First-principles data

| formula | symmetry | theory | remark | result |
|---|---|---|---|---|
| SnGe4O9 | C2 | r²SCAN | signs depend on the cell's orientation | SHG coefficient d16 1.01 pm/V; SHG coefficient d22 0.87 pm/V; SHG coefficient d14 0.14 pm/V; SHG coefficient d23 -0.05 pm/V |
| C2H12N6O8S2Zn | I-42d | r²SCAN | signs depend on the cell's orientation | SHG coefficient d14 -0.79 pm/V |
| RbGeIO6 | P312 | r²SCAN | signs depend on the cell's orientation | SHG coefficient d22 -1.14 pm/V |
| BaBS3 | P1 | r²SCAN | signs depend on the cell's orientation | SHG coefficient d14 -2.05 pm/V; SHG coefficient d13 -1.54 pm/V; SHG coefficient d11 -0.92 pm/V; SHG coefficient d33 0.84 pm/V |